Simulation summary

| Compound | Space group | Case | Functional | Remark | Surface energy [J/m2] |
|---|---|---|---|---|---|
| RhGe (rhodium germanide) | No. 62 | (100) surface, slab thickness = 8.5 Å | PBEsol | - | 2.25 |
| Al₄Co(10-11) surface | No. 166 | slab thickness = 4.9 Å | PW91 | doubtful: it includes the strain energy of another functional's geometry | 1.18 |
| ordered ZnS₀.₅Se₀.₅(010) surface | No. 26 | slab thickness = 13.4 Å | Stillinger-Weber (force field) | - | 0.86 |
| ordered In₀.₈Ga₀.₂P(11-20) surface | No. 160 | slab thickness = 8.3 Å | PBE+D3(BJ) | doubtful: it includes the strain energy of another functional's geometry | 0.78 |
| AgCo(11-20) surface | No. 187 | slab thickness = 8.0 Å | PET-OMat-S (machine-learned potential) | - | 0.85 |
| IrSn₄(110) surface | No. 68 | slab thickness = 8.5 Å | RPBE | doubtful: it includes the strain energy of another functional's geometry | 0.64 |
| B₂FeNi(010) surface | No. 38 | slab thickness = 5.8 Å | MACE-MPA-0 (machine-learned potential) | - | 2.58 |
| HfTiO4 | P-421m | (100) surface, 4.7 Å film | PBEsol | - | 1.02 |